Formula; Space group; System; Theory; Remark; Result
wz-Al0.75Sc0.25N alloyed with As at an anion fraction of 8.33%; -; stress-free, Al36Sc12N44As4 SQS supercell, one configuration, monodomain; r2SCAN+rVV10; not checked against measurements; "C11 306 GPa; C12 146 GPa; C13 109 GPa; C33 246 GPa; C44 95 GPa"
a-HfO2/a-InGaZn4O7 interface with a nearby oxygen vacancy; -; 1.0 Å from interface 1 in a-HfO2, coordinated by 2 Hf and 1 Zn; HSE; "one site in one model; the defect moves or rebonds away from this site"; "net magnetic moment (spin only) in charge state +2 0.00 μB; min. Zn-Hf distance across vacancy (charge state +2) 3.31 Å"
clean W(110) compared with amorphous SiO2 with an OH density of 4.1 nm⁻²; -; "initial uptake of HfCl4 after the inhibitor 1,2,4-triazole (100 Pa; a layer with a one-molecule gap in each cell wherever it stays), precursor pressure at the surface 10 Pa"; transition-state theory on r2SCAN+rVV10 (no better than guessing on published processes); "this method missed its lab check on sticking probabilities; first steps on ideal surfaces, not a film's selectivity; one patch of a glass that a learned potential made; the slab has a lower form; this approach missed its lab check on selectivity; uptake on W(110) may be too high"; "log10 of the W(110)/SiO2 uptake rate ratio at 150 °C 0.0; log10 of the W(110)/SiO2 uptake rate ratio at 250 °C 0.0; log10 of the W(110)/SiO2 uptake rate ratio at 350 °C 0.0"
a-InGaZnO (In:Ga:Zn = 1:3:2); -; "Ga atom (bonded to 5 O; 3.64 Å from the defect) at an O vacancy (charge 0; the missing O was bonded to 3 Ga; nearest metals Ga at 1.4 Å, Ga at 1.6 Å, Ga at 3.3 Å, Zn at 3.3 Å and Zn at 3.3 Å)"; r²SCAN; "such values missed their lab check; a learned potential made the glass"; "⁷¹Ga quadrupole coupling constant (C_Q) -17.7 MHz; EFG asymmetry parameter η 0.49"
hydrogen interstitial close to the amorphous HfO2/amorphous SiO2 interface; -; amorphous SiO2 layer, 2.1 Å away from interface 1, bonded to 1 oxygen when the charge is +1, and to 1 hafnium and 1 silicon when it is -1; r²SCAN; "one site in one model; shallow levels aren't counted; its depth differs with its charge"; "stable charge state q at E_F = E_V (amorphous HfO2) 1 e; q at E_F = E_CBM of amorphous HfO2 -1 e"
clean MgO(100); -; etch step HF(g) → F (on 1 Mg) + H (on 1 O) (HF splitting its H-F bond, starting over Mg and O), in-plane cell area of 1.41 nm²; RPBE//r2SCAN+rVV10; not checked against measurements; product energy relative to the separated reactants -0.67 eV
clean NiSi(010) (Pnma setting, b the shortest axis); -; "reaction Ru(tmm)(CO)3 → Ru(tmm)(CO)2* + CO* (with further changes of bonds; Ru(tmm)(CO)3 = tricarbonyl(trimethylenemethane)ruthenium), 1.13 nm² supercell, gas pressure 10 Pa"; transition-state theory on r2SCAN+rVV10; "this method missed its lab check on sticking probabilities; a lower, reacted state exists; the adsorbed molecule has a nearly broken bond; the slab has a lower form"; "Arrhenius E_a of the reaction from the adsorbed state at 250 °C 0.49 eV; lg(A/s⁻¹) for the forward reaction of the adsorbed reactant, T = 250 °C 12.9; log10 k_fwd (k_fwd in s⁻¹, adsorbed reactant) at 250 °C 8.1; base-10 logarithm of the per-site forward rate in s⁻¹ at 250 °C, assuming no reverse reaction 4.2"
Cu5Pd5B2; #216; r²SCAN geometry; GGA-PBEsol; -; average carrier speed at the Fermi level 4.06 ×10⁵ m/s
amorphous Si46N32C26H28 (SiCN:H, [H] = 21 at.%); -; reaction Si-H + NH3 → Si-NH2 + H2 of one molecule with one Si-H bond, at a representative 1.47 Å Si–H bond, with the attacked Si coordinated by 1 H, 2 N and 1 C, and the leaving H by 1 Si; PBE0-D3(BJ) on r2SCAN+rVV10 geometries; "the same calculation in r2SCAN+rVV10 missed its lab check on reaction energies; the glass is a bond-switching model; this glass's gap and easiest reactions may be those of defects"; final-state energy relative to the free reactant molecule and pristine glass (by-product in the gas phase, negative if exoergic) 0.09 eV
2H-WSe2; #194; hafnium substitutional on tungsten (Hf_W), best-case growth conditions for incorporation, μ_Hf = -2.79 eV and μ_W = 0 eV with the elemental standard states as zero; r2SCAN+rVV10 with HSE06 band edges; "a lower state may be missing; not checked against measurements"; formation energy at the VBM for charge state 0 1.66 eV
all-amorphous ZrO2-on-Al2O3 stack; -; "O atom (bonded to 3 Al at 1.77 to 1.80 Å; 4.7 Å from the defect's centre; 3.4 Å into the amorphous Al2O3 from the interface) at an O vacancy (charge 0; 5.2 Å into the amorphous Al2O3 from the interface) in a stack"; r2SCAN ΔSCF on HSE06 geometries; "atoms' shifts narrowly missed their lab check; one small model of the interface; includes this model's interface dipole"; O 1s core-level shift with respect to the mean binding energy in the interior of a-ZrO2 without the defect 0.80 eV
cubic In2O3; -; sulfur substitutional on oxygen (S_O), 1e20 neutral defects per cm³ at 300 K, in the relaxation time approximation; HSE06 (partly with r2SCAN force constants) + T-matrix and Boltzmann transport; the same calculation in r2SCAN missed its lab check; "upper cutoff frequency for 50% of the cumulative phonon thermal conductivity 1.4 THz; phonon MFP at 50% thermal conductivity accumulation 120 nm"
baddeleyite-type HfO2; -; vacancy–tin defect pair (V_O–Sn_Hf), on O bonded to 3 Hf at 2.08 Å on average, magnetization 0 μB per cell at charge +2 and 1 μB per cell at charge +1, not the lowest-energy form at charge +2; HSE; "one charge is never the lowest (negative U); such energies were too low in their lab check"; "E_em^vert (e⁻ capture, initial q = +2) 1.08 eV; vertical photoionisation energy for electron release from charge state +1 4.01 eV"
C–C bond cleavage in star-shaped C4* to give CCC* + C* on the Si-terminated NbSi2(10-12) surface; -; star-C4: three bare carbon atoms around a fourth; rev-vdW-DF2; "this method missed its lab check; the surface itself rearranges"; energy barrier for the surface reaction from the adsorbed initial state 0.91 eV
OH on the Al-terminated CuAl2(001) slab (θ phase, initial O adatom density 13.7 per nm²); -; A = 1.46 nm²; RPBE//rev-vdW-DF2; "the same calculation in rev-vdW-DF2 missed its lab check on clean surfaces; the surface itself rearranges; the layer rearranges into a lower form than its reference; the layer has a lower arrangement that the search missed; may include a further rebuilding of the surface"; "energy of formation from H2O(g) and H2(g) -1.94 eV; change in adsorption energy relative to the clean surface (positive = weaker binding) -0.83 eV"
diamond cubic Si; -; fluorine–tin defect pair (F_i–Sn_Si), charge 0, spin 1/2, about Cs symmetry, nucleus: Si with 4 Si at 2.33 to 2.36 Å, 5.44 Å from the atom with the most spin; r2SCAN on HSE06 geometries; "this charge is never the stable one; probably depends on the cell's size; the isotropic part lacks core polarization"; "isotropic hyperfine constant a(²⁹Si) -32.1 MHz; ²⁹Si anisotropic HFCC A_aniso (A∥ = A_iso + 2A_aniso) -1.49 MHz"